r2SCAN meta-GGA run on MnPt12Cu3 in P4/mmm finished: mean Bader atomic volume of manganese = 9.4 Å^3, mean Bader atomic volume of platinum = 16.2 Å^3, mean Bader atomic volume of copper = 9.9 Å^3
r2SCAN meta-GGA run on Sc4C2F in R-3m, No. 166 finished: mean Bader atomic volume of scandium = 13.4 Å^3, mean Bader atomic volume of carbon = 18.0 Å^3, mean Bader atomic volume of fluorine = 13.9 Å^3
r2SCAN+rVV10 run on LiMn3S4F2 in P-3m1, No. 164 finished: mean Bader atomic volume of lithium = 3.5 Å^3, mean Bader atomic volume of manganese = 10.0 Å^3, mean Bader atomic volume of sulfur = 24.1 Å^3, mean Bader atomic volume of fluorine = 14.1 Å^3
r2SCAN meta-GGA run on HfTiRh4Zn2 in P4/mmm finished: mean Bader atomic volume of hafnium = 11.9 Å^3, mean Bader atomic volume of titanium = 9.1 Å^3, mean Bader atomic volume of rhodium = 17.9 Å^3, mean Bader atomic volume of zinc = 11.5 Å^3
r2SCAN meta-GGA run on strontium uranium zirconium nitride (Sr3UZr2N6) in C2/m, No. 12 finished: mean Bader atomic volume of strontium = 16.7 Å^3, mean Bader atomic volume of uranium = 16.2 Å^3, mean Bader atomic volume of zirconium = 11.8 Å^3, mean Bader atomic volume of nitrogen = 15.1 Å^3
r2SCAN+rVV10 run on C2I2F4 in P2_1/c, No. 14 finished: mean Bader atomic volume of carbon = 4.9 Å^3, mean Bader atomic volume of iodine = 44.6 Å^3, mean Bader atomic volume of fluorine = 14.9 Å^3
r2SCAN meta-GGA run on intermetallic Ti4Ta2NbMo2 in P-1, No. 2 finished: mean Bader atomic volume of titanium = 12.0 Å^3, mean Bader atomic volume of tantalum = 19.9 Å^3, mean Bader atomic volume of niobium = 20.2 Å^3, mean Bader atomic volume of molybdenum = 22.2 Å^3
r2SCAN meta-GGA run on intermetallic LaMg8Ni4 in I4/mmm, No. 139 finished: mean Bader atomic volume of lanthanum = 25.6 Å^3, mean Bader atomic volume of magnesium = 8.7 Å^3, mean Bader atomic volume of nickel = 34.5 Å^3
r2SCAN meta-GGA run on titanium gallium silicide (Ti5GaSi2) in I4/mcm, No. 140 finished: mean Bader atomic volume of titanium = 12.3 Å^3, mean Bader atomic volume of gallium = 23.3 Å^3, mean Bader atomic volume of silicon = 20.7 Å^3
r2SCAN meta-GGA run on LaZnSbO in R-3m finished: mean Bader atomic volume of lanthanum = 21.3 Å^3, mean Bader atomic volume of zinc = 16.4 Å^3, mean Bader atomic volume of antimony = 34.3 Å^3, mean Bader atomic volume of oxygen = 16.5 Å^3
r2SCAN meta-GGA run on CrB2O6 in Ibam, No. 72 finished: mean Bader atomic volume of chromium = 6.9 Å^3, mean Bader atomic volume of boron = 1.2 Å^3, mean Bader atomic volume of oxygen = 14.3 Å^3
r2SCAN meta-GGA run on intermetallic Ni5Cu in P4/mmm, No. 123 finished: mean Bader atomic volume of nickel = 10.6 Å^3, mean Bader atomic volume of copper = 10.8 Å^3